Calculated properties

Crystal & Space group & System & Method & ¹⁴N nuclear quadrupole coupling constant [MHz] & Integrated spin magnetization in the atom's Voronoi volume [electrons] \\
\hline
β-Si3N4 & P63/m & Au on Si's site, charge +1, spin 1, about C1 symmetry, nucleus: N with 2 Si at 1.74 to 1.75 Å and 1 Au at 2.04 Å, 2.98 Å from the atom with the most spin & r2SCAN on HSE06 geometries & 4.48 & 0.158 \\